S5 Sc6 Si1 in C2/m, No. 12 | DFT (r2SCAN) | modulus of rigidity (G): 62 GPa | Young's modulus of elasticity: 153 GPa
Zr5Si3N in P63/mcm | DFT (r2SCAN) | modulus of rigidity (G): 109 GPa | Young's modulus of elasticity: 266 GPa
ScNi31 in I4/mmm | DFT (r2SCAN) | modulus of rigidity (G): 97 GPa | Young's modulus of elasticity: 252 GPa
B1 Fe4 Gd1 in P6/mmm, No. 191 | DFT (r2SCAN) | modulus of rigidity (G): 85 GPa | Young's modulus of elasticity: 213 GPa
B1 Na1 Pt3 in P6/mmm, No. 191 | DFT-PBEsol | modulus of rigidity (G): 41 GPa | Young's modulus of elasticity: 114 GPa
Ge1 Ti1 Zn2 in P4/mmm, No. 123 | DFT (r2SCAN) | modulus of rigidity (G): 70 GPa | Young's modulus of elasticity: 176 GPa
Ag1 Ru1 Te4 in P2/m, No. 10 | DFT (r2SCAN) | modulus of rigidity (G): 19 GPa | Young's modulus of elasticity: 50 GPa
NiTa2O6 in P42/mnm | DFT (r2SCAN) | modulus of rigidity (G): 95 GPa | Young's modulus of elasticity: 247 GPa
Ni3Sn-type ZrNi3 | DFT-PBEsol | modulus of rigidity (G): 79 GPa | Young's modulus of elasticity: 208 GPa
Ga1 Mn2 Zn1 in P4/mmm, No. 123 | DFT (r2SCAN) | modulus of rigidity (G): 57 GPa | Young's modulus of elasticity: 141 GPa
La3AlSn3 in C2/m | DFT (r2SCAN) | modulus of rigidity (G): 29 GPa | Young's modulus of elasticity: 76 GPa
ordered ZrSb0.5P0.5 in P6_3/mmc, No. 194 | DFT (r2SCAN) | modulus of rigidity (G): 72 GPa | Young's modulus of elasticity: 181 GPa
ScNbO4 in C2/c | DFT (r2SCAN) | modulus of rigidity (G): 55 GPa | Young's modulus of elasticity: 148 GPa
Gd1 I3 in C2/m, No. 12 | r2SCAN+rVV10 | modulus of rigidity (G): 6 GPa | Young's modulus of elasticity: 16 GPa
ZrMoSi in Pnma | DFT (r2SCAN) | modulus of rigidity (G): 107 GPa | Young's modulus of elasticity: 270 GPa
O8 V3 Zn1 in Iba2, No. 45 | DFT (r2SCAN) | modulus of rigidity (G): 46 GPa | Young's modulus of elasticity: 122 GPa
Mo7 S16 Ti1 in Cm, No. 8 | r2SCAN+D4 | modulus of rigidity (G): 37 GPa | Young's modulus of elasticity: 91 GPa
Pd1 Ti3 Zn2 in P4mm, No. 99 | DFT (r2SCAN) | modulus of rigidity (G): 61 GPa | Young's modulus of elasticity: 160 GPa
Pt1 Si1 Zr1 in Pnma, No. 62 | DFT (r2SCAN) | modulus of rigidity (G): 109 GPa | Young's modulus of elasticity: 275 GPa
Heusler YPd2Pb in Fm-3m, No. 225 | DFT (r2SCAN) | modulus of rigidity (G): 25 GPa | Young's modulus of elasticity: 68 GPa
1T-TaTe2 in P-3m1, No. 164 | r2SCAN+D4 | modulus of rigidity (G): 22 GPa | Young's modulus of elasticity: 54 GPa
Bi2 Mg1 S4 in Fd-3m, No. 227 | r2SCAN+rVV10 | modulus of rigidity (G): 20 GPa | Young's modulus of elasticity: 53 GPa
Ag3 P1 S4 in Pmn2_1, No. 31 | r2SCAN+rVV10 | modulus of rigidity (G): 14 GPa | Young's modulus of elasticity: 40 GPa
K3GdI6 in C2 | r2SCAN+rVV10 | modulus of rigidity (G): 4 GPa | Young's modulus of elasticity: 11 GPa